Computed values

Crystal, Case, Method, Remark, Ru 3d5/2 core-level binding energy relative to EF (calibrated against one experimental peak) [eV], Ruthenium 3d5/2 core-electron binding energy shift (ΔCEBE) from the same level in the substrate [eV], Initial-state contribution to the substrate-referenced ruthenium 3d5/2 binding-energy shift [eV], ΔBE_final(Ru 3d5/2) vs. substrate peak [eV]
bare Ru(0001) surface, "surface Ru atom (bonded to 9 Ru, and to N of the adsorbate; 0.1 Å above the adsorbate-free surface's top heavy atom; one of 2 alike) beside intact adsorbed SiMe2(NMe2)2, coverage 0.99 per nm²", r2SCAN ΔSCF on r2SCAN+rVV10 geometries, "its lab check passed, but had no case like this", 279.78, -0.22, -0.18, -0.04